Ce-doped monoclinic Hf0.5Zr0.5O2 (P21/c) with 3.12% of cation sites substituted, σ = 0, single SQS configuration, Zr16Hf15CeO64 by HSE06 hybrid DFT (remark: not checked against measurements) -> calculated band gap (counting any defect levels) 4.21 eV
GaN (wurtzite), Li content 12.5% and Nb content 12.5% of cation sites, σ = 0, single SQS configuration, Ga36Li6Nb6N48 by HSE06 on r²SCAN+rVV10 geometries (remark: this method missed its lab check) -> calculated band gap (counting any defect levels) 1.07 eV